Within r²SCAN, In3SbTe2 (P-3m1) is found to have a density of states within about 0.2 eV of the Fermi level of 0.271 states/eV per atom, a Drude plasma energy (mean over directions) of 5.610 eV, a Drude plasma energy (in the basal plane) of 5.574 eV, a Drude plasma energy (along c) of 5.682 eV, a resistivity times mean free path, ρλ (mean over directions) of 18.55 10⁻¹⁶ Ω m² and a resistivity times mean free path, ρλ (in the basal plane) of 18.58 10⁻¹⁶ Ω m².